Formula & Case & Theory & Remark & Result \\
\hline
CH3C(C)CH2(a) → CH3C(C)CH(a) + H(a) on the Si-terminated (10-12) face of TaSi2 & - & harmonic transition-state theory on r2SCAN+rVV10//rev-vdW-DF2 & the same calculation in rev-vdW-DF2 missed its lab check on barriers & log10 of the backward rate constant in site⁻¹ s⁻¹ at 300 °C and unit coverages 2.9 \\
the reaction Ta(NH2)Br4* → Ta(NH)Br4* + H* on N-terminated ε-TaN(10-11) & - & harmonic transition-state theory on optB88-vdW//rev-vdW-DF2 & the same calculation in rev-vdW-DF2 missed its lab check on barriers; only an estimate, as no saddle converged; a reactant or product has no intact minimum & log10 of the backward rate constant in site⁻¹ s⁻¹ at 300 °C and unit coverages -5.4 \\
Al(CH3CH(CH2)CH3)I2(ad) dissociation to Al(CH3CH(CH2)CH3)I(ad) + I(ad) over Al3Ti(110) (Al termination) & - & harmonic transition-state theory on RPBE//rev-vdW-DF2 & - & log10 of the backward rate constant in site⁻¹ s⁻¹ at 300 °C and unit coverages 10.5; common logarithm of the reaction probability per molecule striking the surface from the gas at 300 °C 0.0 \\
dissociation step *Zn(C2H5)2F → *Zn(C2H5)F + *C2H5 on the (111) facet of Ir & - & harmonic transition-state theory on optB88-vdW//rev-vdW-DF2 & the same calculation in rev-vdW-DF2 missed its lab check on barriers; no saddle, as the path falls straight to the products; a reactant or product has no intact minimum & log10 of the backward rate constant in site⁻¹ s⁻¹ at 300 °C and unit coverages -1.4 \\
surface reaction NbI5* + H* → NbI4* + HI* on the Si-terminated NbSi2(10-12) surface & - & harmonic transition-state theory on r2SCAN+rVV10//rev-vdW-DF2 & the same calculation in rev-vdW-DF2 missed its lab check on barriers; the surface itself rearranges; further bonds break past the saddle & log10 of the backward rate constant in site⁻¹ s⁻¹ at 300 °C and unit coverages 0.5 \\
CH3NC(CH3)N(a) → CH3NC(CH2)N(a) + H(a) on the Al-terminated (100) face of RuAl & - & harmonic transition-state theory on optB88-vdW//rev-vdW-DF2 & the same calculation in rev-vdW-DF2 missed its lab check on barriers & log10 of the backward rate constant in site⁻¹ s⁻¹ at 300 °C and unit coverages 0.5 \\
the reaction ZnF2* → ZnF* + F* on W(110) & - & harmonic transition-state theory on optB88-vdW//rev-vdW-DF2 & the same calculation in rev-vdW-DF2 missed its lab check on barriers; no saddle, as the path falls straight to the products & log10 of the backward rate constant in site⁻¹ s⁻¹ at 300 °C and unit coverages 10.2; common logarithm of the reaction probability per molecule striking the surface from the gas at 300 °C 0.0 \\
the reaction AlH3Br* + TiBr3* → TiHBr3* + AlH2Br* on Al-terminated γ-TiAl(110) & - & harmonic transition-state theory on RPBE//rev-vdW-DF2 & a bond is so stretched that an adsorbate may be little more than its pieces; further bonds break past the saddle & log10 of the backward rate constant in site⁻¹ s⁻¹ at 300 °C and unit coverages 9.9 \\
decomposition of adsorbed MoF4 to adsorbed MoF3 and adsorbed F on the silicon-terminated (10-11) face of hexagonal MoSi2 & - & harmonic transition-state theory on r2SCAN+rVV10//rev-vdW-DF2 & the same calculation in rev-vdW-DF2 missed its lab check on barriers; the surface itself rearranges; a bond is so stretched that an adsorbate may be little more than its pieces & log10 of the backward rate constant in site⁻¹ s⁻¹ at 300 °C and unit coverages -0.8 \\
reaction H2* + Cl* → HCl* + H* on Mo(110) precovered with 8.9 Cl per nm² & supercell area of 1.12 nm² & harmonic transition-state theory on r2SCAN+rVV10//rev-vdW-DF2 & the same calculation in rev-vdW-DF2 missed its lab check on clean surfaces' barriers; the layer rearranges into a higher form than its reference, and a lower one may exist; the barrier may be too high, as the path starts above the reactants' lowest state & log10 of the backward rate constant in site⁻¹ s⁻¹ at 300 °C and unit coverages 4.3 \\
C2H5_ads → CH3_ads + CH2_ads on ScSi(010) (Sc/Si-term., c < a < b) & - & harmonic transition-state theory on optB88-vdW//rev-vdW-DF2 & the same calculation in rev-vdW-DF2 missed its lab check on barriers; the program warned about an electronic state & log10 of the backward rate constant in site⁻¹ s⁻¹ at 300 °C and unit coverages -0.3 \\
protonation of adsorbed acac by CH3CH2OH* to form Hacac* and CH3CH2O* on Rh(111) & Hacac: acetylacetone (enol), acac: acetylacetonate & harmonic transition-state theory on r2SCAN+rVV10//rev-vdW-DF2 & the same calculation in rev-vdW-DF2 missed its lab check on barriers; the slab's lower magnetic state isn't used & log10 of the backward rate constant in site⁻¹ s⁻¹ at 300 °C and unit coverages 11.0 \\
reaction Ru(C2H5)Cp(CO)2* → Ru(cyclo[CCHCHCHCH])(C2H5)(CO)2* + H* on Ru(0001) & - & harmonic transition-state theory on r2SCAN+rVV10//rev-vdW-DF2 & the same calculation in rev-vdW-DF2 missed its lab check on barriers; a ligand is bound by another atom than usual & log10 of the backward rate constant in site⁻¹ s⁻¹ at 300 °C and unit coverages -4.0 \\
the reaction Ni(CH2CHCH2)(Cp)* → Ni(CH2CHCH2)* + (Cp)* on Al/Ni-terminated NiAl(110) precovered with 12.8 Al per nm² & 0.94 nm² cell & harmonic transition-state theory on r2SCAN+rVV10//rev-vdW-DF2 & the same calculation in rev-vdW-DF2 missed its lab check on clean surfaces' barriers; the surface itself rearranges; DFT didn't follow the whole path & log10 of the backward rate constant in site⁻¹ s⁻¹ at 300 °C and unit coverages -12.3 \\
O2* ⟶ 2 O* on Al3Ta(110) with Al termination & - & harmonic transition-state theory on r2SCAN+rVV10//rev-vdW-DF2 & the same calculation in rev-vdW-DF2 missed its lab check on barriers; it probably has a faster way to split; no saddle, as the path falls straight to the products; a reactant or product has no intact minimum & log10 of the backward rate constant in site⁻¹ s⁻¹ at 300 °C and unit coverages -34.1 \\
Mo(HI)(NH)I2* dissociation to Mo(NH)I2* + HI* on β-Mo2N(001) (Mo/N termination) & - & harmonic transition-state theory on rev-vdW-DF2 & this method missed its lab check on barriers; the program warned about an electronic state; the path may not begin at the reactant's pose; only an estimate, as no saddle converged & log10 of the backward rate constant in site⁻¹ s⁻¹ at 300 °C and unit coverages 9.3 \\